DFT (r2SCAN) predicts that VFeTe2 (#164) has a formation energy of -0.27 eV/atom.
DFT (r2SCAN) gives GaSe2 (Fdd2) a formation energy of -0.41 eV/atom.
DFT (r2SCAN) gives AlGaSrS4 (#125) a formation energy of -1.52 eV/atom.
DFT (r2SCAN) predicts that Cr3KS5 (#12) has a formation energy of -1.18 eV/atom.
DFT (r2SCAN) predicts that ordered CuGaTe1.5S0.5 (#5) has a formation energy of -0.41 eV/atom.
r²SCANh predicts that Zn2GeO4 (#148) has a formation energy of -1.77 eV/atom.
DFT (r2SCAN) predicts that Ti6Ni16Si7 (Fm-3m) has a formation energy of -0.72 eV/atom.
r²SCAN+U predicts that MoTlF4 (#15) has a formation energy of -2.55 eV/atom.
DFT (r2SCAN) predicts that LaLi4P2 (#166) has a formation energy of -0.98 eV/atom.
DFT (r2SCAN) gives Pt2Te3 (#166) a formation energy of -0.42 eV/atom.
DFT (r2SCAN) gives Al2Ti5N3 (R-3m) a formation energy of -1.42 eV/atom.
DFT (r2SCAN) gives Ni2PtSi4 (C2/m) a formation energy of -0.47 eV/atom.